Computed values

Q: What does DFT (r2SCAN) give for CaSc3Ni8 (R3m)?
A: The L* value is 83, the a* value is -1, the CIELAB b* is 7 and the C*ab is 7.

Task: estimate the DFT (r2SCAN) result for SrMg3 (Fm-3m).
Answer: L* value 86, a* value 1, CIELAB b* -2 and C*ab 2